Computed values

formula  space group  case  method  remark  result
aqueous cleavage of the Si-Si bond of SiH(OH)-SiH2 in the ring SiH(OH)(SiH2)5 (a cluster model of amorphous silicon) by water  -  3 additional explicit water molecules, pure water, associative pathway, not the lowest one found  ωB97M-V/SMD//B3LYP-D4  this method missed its lab check; the vibrations don't confirm a saddle  Gibbs free energy of activation ΔG‡ at 25 °C for the greatest climb from the reactants or any previously reached minimum 91.6 kJ mol⁻¹
indium zinc oxide (amorphous, 1 In per 3 Zn)  -  H atom (neighbours Zn at 1.63 Å (which has 4 O); nearest O at 2.31 and 2.48 Å; H at 1.30 Å) at two interstitial H from a split H2 (charge 0; as one H on metal and a hydroxyl; the metals nearest to either H are Zn at 1.6 Å, Zn at 2.3 Å, Zn at 2.4 Å, Zn at 2.4 Å and Zn at 2.6 Å)  r2SCAN  such values missed their lab check, which had only other elements; a learned potential made the glass  electric quadrupole coupling constant C_Q of the ²H nucleus 0.053 MHz; EFG tensor asymmetry 0.55
bare Cu(100)  -  Cl atom (bonded to Zr, and to Cu of the surface; one of 4 alike) of intact adsorbed ZrCl4, coverage 0.99 per nm²  r²SCAN ΔSCF on r²SCAN+rVV10 geometries  not checked against measurements  BE(Cl 2p3/2) + Φ(adsorbate-free surface) − BE(Cl 2p3/2, Cl bonded to Zr in ZrCl4 gas) -2.78 eV; Cl 2p3/2 BE shift, initial-state part (adsorbate-free surface WF added, reference: Cl bonded to Zr in gas-phase ZrCl4) -0.36 eV; electronic relaxation part of the work-function-corrected chlorine 2p3/2 XPS shift vs. Cl attached to Zr in ZrCl4 vapour (Φ of the adsorbate-free surface added) -2.42 eV
amorphous InGaZn4O7 with an amorphous Al2O3 overlayer  -  Al atom (bonded to 5 O at 1.82 to 1.92 Å; 4.6 Å from the defect's centre; 2.2 Å into the amorphous Al2O3 from the interface) at an O vacancy with added H (charge +3; 2.6 Å into the amorphous Al2O3 from the interface) in a stack  PBEsol ΔSCF on HSE06 geometries  atoms' shifts narrowly missed their lab check; one small model of the interface; includes a wider rearrangement of the stack; atoms move off their sites; the passivant doesn't stay bonded at the defect; the frozen core made Al's shifts 12% off in test molecules  core-level shift (CLS) of Al 2p from its mean binding energy inside the pristine (defect-free) amorphous Al2O3 0.47 eV; Al 2p initial-state shift with respect to the average binding energy in the interior of the amorphous Al2O3 without the defect 0.59 eV; core-hole screening part of the aluminum 2p XPS peak shift from the mean position inside the defect-free amorphous Al2O3 layer -0.12 eV
decomposition of Zn(Me-amd)* to Zn* and Me-amd* on cobalt (0001)  -  Me-amd: N,N'-dimethylacetamidinate  rev-vdW-DF2  this method puts whole depositions too far uphill  surface reaction energy ΔE, each adsorbate in its own cell -0.47 eV
the reaction NbBr5* → NbBr4* + Br* on Si-terminated NbSi2(10-12) precovered with 5.2 I per nm²  -  1.53 nm² cell  RPBE//rev-vdW-DF2  an adsorbed state may be short-lived; the saddle has no imaginary mode on a rigid slab; the surface itself rearranges; the layer rearranges into a higher form than its reference, and a lower one may exist; the reactant is unbound in this method, so this means little  Ea from the adsorbed reactant 2.93 eV
α-cristobalite SiO2(101) with 4.9 single silanols per nm²  -  band of the O-H stretch of OH bonded to Hf (the highest in wavenumber of 3 such; one mode per cell) at the reacting site before the step Hf-O-H* + Zr(NMe2)4 → Hf-O-Zr(NMe2)3* + HNMe2 (earlier: HfCl4 binds at O-H and loses Cl as HCl, then H2O replaces the grafted group's Cl with OH, releasing HCl (three times)), 1.6 nm² cell  r²SCAN+rVV10  -  mean length of the bonds involved in the stretch 0.954 Å; Cartesian IFC between the bonded atoms in the bond direction 53.3 eV/Å²
bare Pt(111)  -  ordered monolayer of the sulfonic acid C12H26O3S (R-SO3H → RSO3* + ½ H2, R = dodecyl), 5 molecules per nm², 1 per cell  rev-vdW-DF2  not checked against measurements  bare-surface work function Φ0 5.98 eV
COOH adsorbed on Ru(10-15) precovered with 0.6 cymene per nm²  -  1.69 nm² cell, cymene: p-cymene  rev-vdW-DF2  the search may have missed a lower arrangement of the layer  minimum adsorbate–surface O–Ru distance 2.12 Å; minimum adsorbate–surface C–Ru distance 2.05 Å; longest O-C bond length in the adsorbate 1.35 Å; oxygen–hydrogen bond length in the adsorbate 0.99 Å
gallium zinc oxide (amorphous, 1 Ga per 1 Zn)  -  O atom (bonded to 3 Ga; 3.88 Å from the defect) at an O vacancy holding one H (charge +1; as H on metal; the missing O was bonded to 1 Ga and 2 Zn; nearest metals Zn at 2.0 Å, Ga at 2.1 Å, Zn at 2.3 Å, Ga at 2.9 Å and Ga at 3.2 Å)  r2SCAN  not checked against measurements; a learned potential made the glass; without the cell's charged background, about 0.2 eV higher per unit of positive charge; with the core hole its sign may differ  O 1s XPS binding energy shift (initial-state approximation) referenced to the mean of all O sites in the defect-free film 0.54 eV; O 1s BE shift (initial state only, same atom, defective minus pristine) 0.63 eV
4H-silicon carbide  -  defect pair of a vacancy on the silicon sublattice and a boron-on-silicon substitution, lowest-energy configuration for each charge state  HSE06  the spin is unsure; not checked against measurements  defect relaxation volume in charge state -1 at EF = E_VBM -2.8 Å3; V_rel (q = -1, EF = CBM) -3.2 Å3; linear strain dependence of the formation energy under in-plane biaxial tension on (001), defect charge -1, Fermi level pinned at the valence band edge 98 meV/%; dE_f/dε for uniaxial stress ∥ [100] (ε > 0 in tension, q = -1, EF = E_VBM, min. over orientations) 0 meV/%; max. dE_f/dε over orientations (uniaxial stress ∥ [100], tensile ε > 0, q = -1, EF = E_VBM) 65 meV/%
TaTiN2  I4_1/amd  beryllium diffusing by the vacancy mechanism, atomically ordered alloy, impurity substituting for nitrogen and paired with a vacant nitrogen site  RPBE on r²SCAN geometries  the same calculation in r2SCAN missed its lab check  activation energy of diffusion at a fixed vacancy concentration 1.93 eV